When the reaction SnH4(g) → SnH3* + H* (dissociative adsorption) at the two atoms of one dimer (bare Ge and bare Ge) on Si(001)-(2×1):H surface, apart from the reacting sites (2.36 nm² supercell) is calculated with ωB97M-V//r2SCAN+rVV10 with a CCSD(T) cluster correction (remark: not checked against measurements), the E_ads of the unreacted molecule (negative = bound) is -0.50 eV and the overall reaction energy, from the separated reactants to the product is -2.31 eV.
We ran ωB97M-V//r2SCAN+rVV10 on the reaction Zr-O-H* + HfCl4 → Zr-O-HfCl3* + HCl (next cycle's ligand exchange; following O-H* + ZrCl4 → O-ZrCl3* + HCl and then O-ZrCl3* + H2O → O-ZrCl2(OH)* + HCl and then O-ZrCl2(OH)* + H2O → O-ZrCl(OH)2* + HCl and then O-ZrCl(OH)2* + H2O → O-Zr(OH)3* + HCl; the grafted Zr is bonded to one O and one OH of the surface) on α-cristobalite SiO2(101) with single silanols (one OH per surface Si) at 4.9 per nm² (1.63 nm² supercell) (remark: not checked against measurements) and found that its E_ads of the unreacted molecule (negative = bound) is -2.19 eV, its energy change on going from the separated reactants to the separated products is -0.66 eV, its reaction energy from separated reactants to separated products, best site found is -0.80 eV, its E_rxn with the gaseous product still adsorbed, relative to the separated reactants is -0.89 eV and its desorption energy of the volatile product is 0.23 eV.
When the etch step Br2(g) → Br (on a further H) + Br (on a further Si), with the surface's Si-Si and Si-H parted, which frees HBr (the first reaction of Br2 near the Si-Si back bond of (*Si)2SiBr2; once the site has reacted with 1 HBr) on Si(111), with one H on each top Si atom (1.15 nm² cell) is calculated with r2SCAN+rVV10 (remark: not checked against measurements), the adsorption energy E_ads prior to reaction, with negative values for exothermic adsorption is -0.41 eV and the reaction energy ΔEr from the isolated reactants to the product is -0.09 eV.
When the reaction SnH4(g) → SnH3* + H* (dissociative adsorption) at neighbouring atoms of two dimers in one row (bare Ge and bare Ge) on clean Ge(001)-(2×1) (2.56 nm² supercell) is calculated with rev-vdW-DF2//r2SCAN+rVV10 (remark: not checked against measurements), the E_ads of the unreacted molecule (negative = bound) is -0.41 eV and the overall reaction energy, from the separated reactants to the product is -1.35 eV.
When the etch step (*N)Si(OH)3 + HCOOH(g) → *NH + Si(OCHO)(OH)3(g) (HCOOH breaking the last Si-N back bond; once the site has reacted with 2 H2O) on beta-Si3N4 (0001) surface bearing 6.0 NH2 and 6.0 NH per nm² (1.50 nm² supercell) is calculated with HSE06-D3(BJ)//r2SCAN+rVV10 (remark: not checked against measurements), the adsorption energy E_ads prior to reaction, with negative values for exothermic adsorption is -0.89 eV, the energy change of reaction, separated reactants to products after desorption is 0.12 eV, the energy change from the separated reactants to the products as adsorbed, desorption not included is -1.14 eV and the energy to desorb the gaseous product is 1.26 eV.